Simulation summary

3C-SiC (space group F-43m) doped with 1.8×10²¹ cm⁻³ Ga occupying 3.7% of the C sites, periodic neutral impurities, r2SCAN lattice of the undoped host, spin-orbit coupling neglected; DFT-r2SCAN (remark: not checked against measurements; the valence band edge is ill-defined); calculated mean energy of the minority-spin Ga p level in the gap (above the valence band edge): 1.05 eV; calculated bottom of the minority-spin Ga p level in the gap (above the valence band edge): 0.15 eV; calculated top of the minority-spin Ga p level in the gap (above the valence band edge): 1.68 eV; filling of the minority-spin Ga p level in the gap: 71 %; share on Ga of the minority-spin Ga p level in the gap: 31 %